L12 InNi₃ by PBEsol → volume 12.5 Å³ per atom